Calculations on Ca on Si's site in 4H-SiC (space group P63mc) (4H polytype, quasi-cubic (k) Si site, charge -2, no free-carrier scattering, averaged over directions) with PBEsol (partly with r2SCAN force constants) + T-matrix and Boltzmann transport (remark: the same calculation in r2SCAN missed its lab check on dopants that give free carriers; the defect's scattering is probably a little low; from a small supercell, whose images affect the defect strongly) yield a threshold defect concentration (lowering the lattice thermal conductivity at 300 K by 10%) of 1.8e+18 cm⁻³ and a threshold defect concentration (lowering the lattice thermal conductivity at 300 K by 50%) of 5.2e+19 cm⁻³. Calculations on wurtzite AlN with Zn on 8.33% of the cation sites and Zr on 8.33% of the cation sites ((0001) film at -3% biaxial strain, one quasi-random Al40Zn4Zr4N48 cell, single domain) with r2SCAN+rVV10 (remark: not checked against measurements) yield a piezoelectric constant e33 of 1.23 C/m², a piezoelectric constant e31 of -0.84 C/m², a piezoelectric constant e15 of -0.59 C/m² and a piezoelectric constant e31,f of a clamped film of -1.22 C/m². With DD-PBE0, we obtain for Cl on O's site in amorphous In-Zn oxide (In:Zn = 2:1) (at an O site originally bonded to Zn at 1.96 Å, Zn at 2.04 Å, In at 2.13 Å, In at 2.20 Å, Fermi level at the conduction band minimum, against ½Cl2 and ½O2) (remark: a learned potential made the glass; not checked against measurements; one site in one model) a formation energy (charge +1) of 1.79 eV. Calculations on a neutral Xe atom interacting with a second neutral Xe atom in vacuum (lowest potential curve found, separated-atom asymptote set to zero) with scalar-relativistic ωB97M-V (remark: the same calculation in r2SCAN missed its lab check on noble gases' repulsion below 80 eV) yield an interaction energy (0.35 Å apart) of 10360.7 eV, an interaction energy (0.4 Å apart) of 7234.7 eV, an interaction energy (0.45 Å apart) of 5191.9 eV, an interaction energy (0.5 Å apart) of 3819.0 eV, an interaction energy (0.6 Å apart) of 2119.5 eV and an interaction energy (0.7 Å apart) of 1286.9 eV. With r2SCAN+rVV10, we obtain for Zr(NMe2)4 adsorbed on fluorinated α-Al2O3(0001), with 15.3 bridging F per nm² (coverage 0.73 per nm², intact) a deformation energy of the surface of 0.00 eV, a deformation energy of the adsorbate of 0.10 eV, an interaction energy of the deformed adsorbate and surface of -0.68 eV and a nonlocal dispersion term of the adsorption energy of -0.58 eV. With PBEsol ΔSCF on r2SCAN+rVV10 geometries, we obtain for a surface Ge atom (bonded to 3 Ge, and to Mo of the adsorbate; 0.5 Å below the adsorbate-free surface's top heavy atom) beside the adsorbed product of the step MoO2Cl2 → MoO2Cl* + Cl* on adsorbate-free Ge(100) with buckled Ge-Ge dimers in a p(2×2) arrangement (surface concentration Γ = 0.78 nm⁻²) (remark: its lab check passed, but had no case like this; a 3p hole stands in for the 3d one; the product may have lower forms) a core-level Ge 3d5/2 binding energy (from the vacuum level of the adsorbate-free surface, calibrated to one measured line) of 33.80 eV and a core-level Ge 3d5/2 binding-energy shift (relative to the substrate's own line) of -0.02 eV. With PBE0-D3(BJ)/SMD//B3LYP-D4 with no outer waters and a literature proton hydration energy, we obtain for the dissociation step [In(OH)2(H2O)4]⁺ = [In(OH)3(H2O)3] + H⁺ (aqueous) (remark: the same calculation in ωB97M-V/SMD missed its lab check; the method's mean absolute error on like measurements is 4.1 log units) a pKa at 25 °C of 8.6. Calculations on tricarbonyl(2,3-dimethylbutadiene)ruthenium adsorbed on a full inhibitor layer of acetic acid (bound by AcOH → C2H3O2* + ½ H2; 5.6 per nm²), less one molecule per cell, on clean (100) surface of TiN (1.78 nm² surface unit cell, gas-phase pressure of 10 Pa) with transition-state theory on r2SCAN+rVV10 (remark: not checked against measurements; with estimated vibrations) yield a log10 of the equilibrium fractional coverage by the intact molecule, ignoring reactions (250 °C) of -4.6. With optB86b-vdW, we obtain for parallel-stacked bilayer InSe switched from AbbA BccB to AbbA CaaC by interlayer sliding (biaxial strain of +2%, stacking sequence read from the bottom up, capital letters denote anions) (remark: not checked against measurements; sensitive to the choice of valence shells) an interlayer binding energy of 18.88 meV/Å², a sliding barrier of 23.12 meV per unit cell, a sliding barrier per area of 1.586 meV/Å² and a peak interlayer shear stress of 340 MPa. Calculations on a surface Zn atom (bonded to 3 O, and to I of the adsorbate; 0.9 Å below the adsorbate-free surface's top heavy atom; one of 3 alike) beside reacted SiH2I2 (split into H2ISi (on O) and I (on Zn)) on clean a-InGaZnO4 slab (surface concentration Γ = 0.86 nm⁻²) with r2SCAN+rVV10 (remark: one small patch, and a learned potential made the glass; other products may be lower) yield a shortest bond length Zn-O of 1.85 Å, a longest bond length Zn-O of 1.96 Å and a bond length Zn-I (to the adsorbate) of 2.78 Å. Calculations on the gas-phase ligand exchange Rh(C2H4)2(acac) + Al(CH3)3 → Rh(C2H4)2(CH3) + Al(acac)(CH3)2 (acac: acetylacetonate) with ωB97M-V//ωB97X-D3(BJ) (remark: not checked against measurements; one step's saddle wasn't found in DFT; a far lower saddle may exist) yield a transition-state enthalpy at 298 K (relative to the separated reactants, singlet path, step 2 of 2) of -73.9 kJ/mol. Calculations on the O_i-H_i complex in A-lanthanum sesquioxide (charge 0, spin 1/2, about Cs symmetry, nucleus: La with 8 O at 2.34 to 3.02 Å, 2.39 Å from the atom with the most spin) with HSE06 (remark: this charge is never the stable one; the isotropic part lacks core polarization) yield an isotropic ¹³⁹La hyperfine coupling a of -19.9 MHz and an axial ¹³⁹La hyperfine coupling b (A∥ = a + 2b) of -0.46 MHz. Calculations on the reaction Hf(hfac)2* + 2 F* → Hf vacancy + HfF2(hfac)2(g) at a top Hf atom (originally bonded to already come out onto the surface, 6.3 Å from its site, and has 6 F) on fluorinated m-HfO2(-111) with 18.3 F/nm² (1.31 nm² supercell with the surface rebuilt) with rev-vdW-DF2//r2SCAN+rVV10 (remark: not checked against measurements; crowded by its periodic images; the surface has many rebuilt forms, and lower ones may exist; the surface is metastable, as it has a lower form) yield a desorption energy of the etch product of 2.84 eV. With r2SCAN-D4//PBE0-D3(BJ), we obtain for the gas-phase reaction Co(CO)2(NO)(NH3) → Co(CO)(NO)(NH3) + CO (remark: this method missed its lab check; the functionals disagree widely; the program warned about an electronic state) a bond dissociation enthalpy at 298 K of 168.1 kJ/mol. Calculations on the reaction Al(CH3CH(CH2)CH3)3Cl* + Ni(tmeda)Cl* → Ni(CH3CH(CH2)CH3)(tmeda)Cl* + Al(CH3CH(CH2)CH3)2Cl* on Al/Ni-terminated NiAl(110) (tmeda: tetramethylethylenediamine) with harmonic transition-state theory on optB88-vdW//rev-vdW-DF2 (remark: the same calculation in rev-vdW-DF2 missed its lab check on barriers; only an estimate, as no saddle converged; further bonds break past the saddle) yield a log10 of the forward rate constant in s⁻¹ (200 °C, per site at unit coverages) of -8.7, a log10 of the forward rate constant in s⁻¹ (300 °C, per site at unit coverages) of -4.8, a log10 of the forward rate constant in s⁻¹ (400 °C, per site at unit coverages) of -2.0 and a log10 of the backward rate constant in s⁻¹ (300 °C, per site at unit coverages) of -2.4. Calculations on dissociative electron attachment to gas-phase Os(OH)4 producing Os(OH)3⁻ and OH with ωB97M-V//ωB97X-D3(BJ) (remark: not checked against measurements; a ground state's spin is unsure) yield a thermochemical threshold energy at 0 K of 1.96 eV. Calculations on one adsorbed Ru atom on an Ta(100) substrate with PBEsol (remark: the same calculation in r2SCAN+rVV10 missed its lab check on metal adatoms) yield an adsorption energy from the free atom (negative if bound) of -8.703 eV. Calculations on a Si atom (bonded to 3 O at 1.62 to 1.64 Å and 1 C at 1.80 Å; bonded to the added C; 2.7 Å into the amorphous SiO2 from the interface) at interstitial C (charge -1; spin moment 1 μB; 4.5 Å into the amorphous SiO2 from the interface) in a stack of SiO2/4H-SiC(11-20) stack with PBEsol ΔSCF on HSE06 geometries (remark: atoms' shifts narrowly missed their lab check; one small model of the interface; the frozen core made Si's shifts 12% too large in test molecules; includes this model's interface dipole) yield an initial-state part of the Si 2p shift (relative to the mean line inside the 4H-SiC without the defect) of -0.48 eV and a final-state (screening) part of the Si 2p shift (relative to the mean line inside the 4H-SiC without the defect) of 1.12 eV. With LAK on r2SCAN geometries, we obtain for an H atom (of a hydroxyl; nearest O at 1.015 and 1.51 Å; its O has Zn at 2.06 Å (which has 5 O), In at 2.17 Å (6 O), In at 2.39 Å (5 O)) at interstitial H (charge -1; as a hydroxyl; nearest metals Zn at 2.4 Å, In at 2.6 Å, In at 2.7 Å, In at 2.7 Å and In at 2.8 Å) in amorphous InGaZnO_x (In/Ga/Zn molar ratio 5/1/3) (remark: such values missed their lab check, which had only other elements; a learned potential made the glass; it may ionize in a larger cell; metals trap two of the electrons, and in HSE06 such forms are almost never as stable as charge +1) a quadrupole coupling C_Q of ²H of 0.150 MHz and a field-gradient asymmetry η of 0.02. With r2SCAN, we obtain for Si on Zr's site next to Ti on Zr's site in monoclinic ZrO2 (space group P21/c) (charge 0, C1 symmetry, local vibrational mode: the highest of 3, mainly a stretch of O-Si) (remark: the structure may be metastable in r2SCAN) a share of the mode's kinetic energy (on an O 1.64 Å from the defect's Si) of 0.45, a share of the mode's kinetic energy (on the defect's Si) of 0.36, a share of the mode's kinetic energy (on an O 1.66 Å from the defect's Si, the higher in share of 2 such) of 0.10 and a share of the mode's kinetic energy (on an O 1.66 Å from the defect's Si, the lower in share of 2 such) of 0.02. With scalar-relativistic r2SCAN, we obtain for an isolated system of one neutral calcium atom and one neutral strontium atom (most stable electronic state found, plus sign indicates excess positive charge on the Sr side) a dipole moment (2 Å apart) of 0.70 D, a dipole moment (2.2 Å apart) of 1.21 D, a dipole moment (2.4 Å apart) of 1.24 D, a dipole moment (2.6 Å apart) of 1.56 D, a dipole moment (2.8 Å apart) of 1.51 D and a dipole moment (3 Å apart) of 0.69 D. Calculations on the band of the symmetric C-H stretch of CH3 bonded to N (2 modes per cell) at the reacting site after the step SiMe3(NMe2) → SiMe3* + NMe2* on bare AlN(10-10) (supercell cross-section 0.9 nm²) with rev-vdW-DF2 (remark: the product may have lower forms) yield a mean length of the stretching bonds of 1.112 Å. Calculations on the H_i-H_i complex in cuprite (red copper oxide) (charge 0, C1 symmetry, local vibrational mode: the 3rd highest of 6 found about its light atoms) with r2SCAN (remark: the structure may be metastable in r2SCAN; the defect has a further local mode, which wasn't calculated) yield an isotope shift of the harmonic wavenumber (D in place of H at both of the defect's H) of -356.4 cm-1 and a harmonic H/D wavenumber ratio (D in place of H at both of the defect's H) of 1.396. With r2SCAN-D4//PBE0-D3(BJ), we obtain for the gas-phase reaction Co(MeCp)(CO)2 + H2 → CoH(CO)2 + MeCpH (remark: not checked against measurements; the saddle lies below the separated products; the products need a change of spin; oxidative addition wasn't searched) an activation enthalpy at 298 K (one step, from separated reactants) of 191.8 kJ/mol.